r2SCAN+rVV10 predicts that perovskite-structured SrTiO₃ ((110) film at -1% biaxial strain, space group Imm2, pseudocubic axes a ≤ b) (remark: not checked against measurements; functionals disagree on whether it's polar; the cell is polar, so this may be a frozen ferroelectric's response; omits the quantum motion that keeps real SrTiO3 non-polar) has a P_ionic from formal oxidation states of 3.7 μC/cm². DFT (PBEsol) predicts that CaTiO₃ perovskite with 2 Y on Ti sites and 1 oxygen vacancy per 8 f.u. (minimum-energy configuration among those sampled, fully optimized, P1 symmetry, a ≤ b ≤ c in pseudocubic notation) (remark: not checked against measurements; the cell is polar, so this may be a frozen ferroelectric's response; includes local shifts around the defects) has a P_ionic from formal oxidation states of 21.1 μC/cm².